Computed values

Co(CH₃N(CH₃)CH₂CHN(CH₃)CH₃)* → Co* + CH₃N(CH₃)CH₂CHN(CH₃)CH₃* on the Si-terminated CoSi₂(111) surface; r²SCAN+rVV10//rev-vdW-DF2 (remark: this method puts whole depositions too far uphill); reaction energy (each species adsorbed separately) -0.11 eV
free pair of neutral nickel and lead atoms, lowest electronic state found, classical scattering, repulsive part of the potential, Pb projectile on a stationary Ni target, lab-frame energy; scalar-relativistic r²SCAN (remark: not checked against measurements); nuclear stopping cross section (at 453 eV) 731 eV Å²; nuclear stopping cross section (at 1359 eV) 1420 eV Å²; nuclear stopping cross section (at 4530 eV) 2650 eV Å²; nuclear stopping cross section (at 13591 eV) 4410 eV Å²
low-density a-InGaZnO₄ (ρ = 5.53 g/cm³), O atom (bonded to 2 Ga and 1 Zn; 3.60 Å from the defect) at an O vacancy (charge 0; the missing O was bonded to 1 Ga and 2 Zn; nearest metals Zn at 1.7 Å, Ga at 1.9 Å, Zn at 2.5 Å, Zn at 3.3 Å and Ga at 3.8 Å); r²SCAN (remark: not checked against measurements; a learned potential made the glass; it may ionize in a larger cell; with the core hole its sign may differ); initial-state O 1s binding-energy shift (relative to its element's mean in the defect-free film) -0.63 eV; initial-state O 1s binding-energy shift (relative to the same atom without the defect) -0.37 eV
gaseous SbMe(NHMe), name: methyl(methylamido)antimony; ωB97M-V//ωB97X-D3(BJ) (remark: not checked against measurements); adiabatic ionization energy 6.57 eV
hafnon (HfSiO₄), As dopant on a Hf site, at the chemical-potential limit giving the lowest formation energy, Δμ(As) = -1.11 eV, Δμ(Hf) = -8.91 eV (elemental references); r²SCAN with HSE06 band edges (remark: not checked against measurements); formation energy with Fermi level at valence band top (charge +1) 1.77 eV; formation energy with Fermi level at valence band top (charge -1) 5.51 eV; formation energy with Fermi level at valence band top (charge -2) 11.60 eV; formation energy with Fermi level at valence band top (charge -3) 18.00 eV; formation energy with Fermi level in mid gap 1.89 eV
amorphous SiO₂ film surface with an areal OH density of 4.1/nm², reaction O-H* + CoCp(CO)2 → O-Co(CO)2* + CpH (CoCp(CO)2 = dicarbonyl(cyclopentadienyl)cobalt), in-plane cell area 1.45 nm², pressure of the gas 10 Pa; transition-state theory on rev-vdW-DF2//r²SCAN+rVV10 (remark: this method missed its lab check on sticking probabilities; a lower path may exist; one patch of a glass that a learned potential made; other bonds change too; the slab has a lower form); Arrhenius activation energy of the reaction from the adsorbed state (250 °C) 1.89 eV; log10 of the rate constant of the reaction from the adsorbed state in s⁻¹ (250 °C) -5.1; log10 of the reverse rate constant in s⁻¹ (250 °C) 7.0; log10 of the reaction probability per collision (250 °C) -15.8
TiI₃ + HI abstraction channel of the gas-phase H + TiI₄ reaction; CCSD(T)//ωB97X-D3(BJ) (remark: the same calculation in ωB97M-V missed its lab check on activation energies; its basis overbinds saddles with such heavy atoms, so the barrier is probably too low); activation enthalpy at 298 K (from separated reactants, doublet path) -0.7 kJ/mol
NCHCHN on Al/Ni-terminated NiAl(110); rev-vdW-DF2 (remark: this method missed its lab check); formation energy (against NH3(g), CH4(g) and H2(g)) 2.73 eV
Si-O hydrolysis step in acidic wet etching of low-k OSG (modeled by the Si(CH₃)₃-OSiH₃ cluster) with aqueous H₃O⁺, direct reaction in 1 M etchant without forming an adduct, 3 extra explicit solvent waters; ωB97M-V/SMD//B3LYP-D4 (remark: this method missed its lab check; probably too high, as the hydronium must stay beside the bond); gas-phase electronic part of the Gibbs energy barrier at 25 °C 22.6 kJ/mol; continuum solvation part of the Gibbs energy barrier at 25 °C 16.9 kJ/mol; zero-point part of the Gibbs energy barrier at 25 °C 5.6 kJ/mol; thermal enthalpy part of the Gibbs energy barrier at 25 °C 1.5 kJ/mol; entropic (-TΔS) part of the Gibbs energy barrier at 25 °C 46.8 kJ/mol
p(2×1)-O/Mo(110) (0.5 ML, threefold hollow), O atom (bonded to H and C, and to 2 Mo of the surface) of intact adsorbed hexafluoroacetylacetone (enol), adsorbed at an areal density of 0.89/nm²; r²SCAN on r²SCAN+rVV10 geometries (remark: at best metastable, as a reacted form is lower); Bader charge of O (ground state) -1.24 e; Bader charge of O (with the core hole, counting its charge) -0.81 e; adsorbate's gain of Bader electrons with the core hole (which overstates the charge transfer) 0.52
Si dangling bond (backed by two O and one Si) with Sb in place of the Si near the interface of SiO2 on Si(110), in the amorphous SiO₂, 1.4 Å away from interface 1; r²SCAN (remark: one site in one model; shallow levels aren't counted); stable charge across the gap of Si 0.00 e
Ba-doped polar orthorhombic ZrO₂ (Pca2₁) with Ba on 3.12% of cation sites and charge-compensating vacancies on 1.56% of O sites, film orientation (001), biaxial strain -3%, one Zr₃₁BaO₆₃ SQS, switching path: uniform, polar ↔ spacer layer swap; r²SCAN (remark: the same calculation in r2SCAN+rVV10 missed its lab check; real films switch at far lower fields); intrinsic coercive field from the path's steepest slope (forward) 11.6 MV/cm; intrinsic coercive field from the path's steepest slope (backward) 8.3 MV/cm
oxygen vacancy near the interface of silicon (001) with Si₄O₅N₂, 0.3 Å into the amorphous Si4O5N2 from interface 1, total charge 0, reaction: Si-Si + H2O → Si-OH + H-Si; r²SCAN (remark: one path at one site in one model; an end point may not be fully relaxed; the path dips below its start; not checked against measurements); energy of the initial state relative to the neutral site alone and H2O in the gas 1.07 eV
antipolar orthorhombic (Pbca) ZrO2 with Y on 12.5% of the cation sites and Nb on 12.5% of the cation sites, stress-free, one quasi-random Zr24Y4Nb4O64 cell; PBEsol (remark: not checked against measurements); energy relative to the polar Pca21 phase -8.2 meV per formula unit
diamond cubic Si in Fd-3m, Ge on Si's site next to interstitial C, charge -1, Cs symmetry, local vibrational mode: the 2nd highest of 2; r²SCAN; isotope shift of the harmonic wavenumber (¹³C in place of ¹²C at the defect's C) -25.1 cm-1; isotope shift of the harmonic wavenumber (³⁰Si in place of ²⁸Si at a Si 1.76 Å from the defect's C) -5.8 cm-1
reaction Rh(CH2CHCHCH2)(Cp)* → Rh(cyclo[CCHCHCHCH])(CH2CHCHCH2)* + H* on Rh(111); harmonic transition-state theory on rev-vdW-DF2 (remark: this method missed its lab check on barriers); log10 of the forward rate constant in s⁻¹ (200 °C) 8.0; log10 of the forward rate constant in s⁻¹ (300 °C) 8.8; log10 of the forward rate constant in s⁻¹ (400 °C) 9.4; log10 of the backward rate constant in s⁻¹ (300 °C, per site at unit coverages) 0.9; log10 of the reaction probability per collision from the gas (300 °C) 0.0
gas-phase electron-impact dissociative ionization e + GaClBr → GaCl⁺ + Br + 2e; PBE0-D3(BJ)//ωB97X-D3(BJ) (remark: not checked against measurements); thermochemical threshold energy at 0 K 11.42 eV
Al_Zn with added H near the a-HfO₂/a-InGaZn₄O₇ interface, in the amorphous InGaZn₄O₇, 2.3 Å away from interface 1; HISS (remark: one site in one model; not checked against measurements); passivation reaction energy (negative if exothermic) exchanging atoms with H2 molecules (Fermi level at mid-gap of amorphous InGaZn4O7) -1.64 eV
m-ZrO₂, As dopant on an O site, charge 0, spin 1/2, on the O site with 3 Zr at a mean 2.09 Å, about C1 symmetry, nucleus: O with 4 Zr at 2.14 to 2.36 Å, 3.02 Å from the atom with the most spin; DD-PBE0 on HSE06 geometries (remark: this charge is never the stable one); isotropic ¹⁷O hyperfine coupling a -14.5 MHz; axial ¹⁷O hyperfine coupling b (A∥ = a + 2b) -3.22 MHz; quadrupole coupling eQVzz/h of ¹⁷O -0.94 MHz; net spin on the atom (in its Voronoi cell) 0.027 electrons
wurtzite BeO in P6₃mc, Sb dopant on a Be site, q = +1, defect density 1×10²⁰ cm⁻³, without phonon-carrier scattering, orientational average; HSE06 (partly with r²SCAN force constants) + T-matrix and Boltzmann transport (remark: the same calculation in r2SCAN missed its lab check on dopants that give free carriers; the defect's scattering is probably a little low); reduction of the lattice thermal conductivity at 300 K 70 %; added thermal resistivity at 300 K 6.1 m K/kW
non-crystalline In-Ga oxide of metal composition In:Ga = 1:1, In atom (with a share of the trapped electrons; neighbours O at 2.24, 2.30, 2.51 and 2.54 Å; nearest metal Ga at 3.23 Å; 3.88 Å from the defect) at interstitial H (charge -1; as a hydroxyl; nearest metals Ga at 2.4 Å, In at 2.6 Å, In at 2.7 Å, Ga at 2.8 Å and Ga at 2.9 Å); r²SCAN (remark: a learned potential made the glass; the structure isn't a minimum in HSE06; metals trap two of the electrons, and in HSE06 such forms are almost never as stable as charge +1; includes a lasting rearrangement of the glass); gain of s electrons in the atom's sphere (relative to the same atom without the defect) 0.30
the aqueous cleavage of the Hf-O bond of Hf(OH)3-OSi(OH)3 (a cluster model of a silicate of Hf) by acid hydrolysis with H3O⁺, 3 further explicit waters, etchant at 1 mol/L, hydrolysis; B3LYP-D4/C-PCM (remark: this method missed its lab check; the metal has fewer neighbors than in many solids, so may react far more easily than its film; the metal may hold too few waters; ωB97M-V's barriers on metals are below measured ones; forms with a further bridge, which can be much lower, were left out); Gibbs energy rise at 25 °C (between the two points that set ωB97M-V's barrier) 56.0 kJ/mol
the gas-phase dissociation PH2Ph⁺ → PHPh + H⁺; ωB97M-V//ωB97X-D3(BJ) (remark: not checked against measurements); dissociation energy at 0 K 8.39 eV
amorphous In-Ga oxide (In:Ga = 1:5), Ga atom (bonded to 4 O; 3.79 Å from the defect) at an O vacancy holding one H (charge +1; as H on metal; the missing O was bonded to 1 In and 2 Ga; nearest metals Ga at 1.8 Å, In at 2.2 Å, Ga at 2.3 Å, Ga at 3.4 Å and Ga at 3.7 Å); r²SCAN (remark: not checked against measurements; a learned potential made the glass; without the cell's charged background, about 0.2 eV higher per unit of positive charge; with the core hole its sign may differ); initial-state Ga 1s binding-energy shift (relative to its element's mean in the defect-free film) 0.09 eV; initial-state Ga 1s binding-energy shift (relative to the same atom without the defect) 0.01 eV